Calculated properties

PBEsol run on gallium nitride (GaN), phosphorus atom occupying a nitrogen lattice site, neutral finished: d_P–Ga (3 nearest Ga) = 2.18 angstrom, stretching force constant between phosphorus and each of its 3 nearest gallium atoms = 12.7 eV/Å², distance between P and its 4th closest Ga neighbour = 2.20 angstrom, spring constant along the line from phosphorus to the 4th closest gallium atom = 11.5 eV/Å²